Calculated properties

PBEsol on HSE06 geometries gives Sb on Si's site next to a vacancy of Si in diamond cubic Si (Fd-3m) (charge -2, spin 1/2, about D3d symmetry, nucleus: Si with 4 Si at 2.36 Å, 3.84 Å from the atom with the most spin, mean of 6 alike) (remark: probably depends on the cell's size; sensitive to the k-mesh) a net spin on the atom (in its Voronoi cell) of 0.003 electrons.